Calculated properties

Aurivillius-phase strontium bismuth tantalate [Cmc2₁], Crᵢ by HSE06 → d_NN(Cr–O) at q = +6 1.61 angstrom, d_NN(Cr–O) at q = +5 1.61 angstrom, d_NN(Cr–O) at q = +4 1.72 angstrom, d_NN(Cr–O) at q = +3 1.87 angstrom, d_NN(Cr–O) at q = +2 1.93 angstrom, d_NN(Cr–O) at q = +1 1.95 angstrom
YAG (YAG), Cr_Y by HSE06 → d_NN(Cr–O) at q = -1 2.19 angstrom, magnitude of the Cr displacement from its lattice site for defect charge -1 0.01 angstrom
ordered Mg₀.₅Zn₀.₅O [Pmc2₁], Cr_Mg, an ordered alloy by HSE06 → d_NN(Cr–O) at q = +2 1.78 angstrom, magnitude of the Cr displacement from its lattice site for defect charge +2 0.01 angstrom, d_NN(Cr–O) at q = +1 1.88 angstrom, magnitude of the Cr displacement from its lattice site for defect charge +1 0.07 angstrom, d_NN(Cr–O) at q = 0 1.97 angstrom, magnitude of the Cr displacement from its lattice site for defect charge 0 0.02 angstrom